DFT results

random bcc W0.833Re0.167 alloy / r²SCAN / average net atomic charge of Re from Bader analysis -0.59 e / average net atomic charge of W from Bader analysis 0.12 e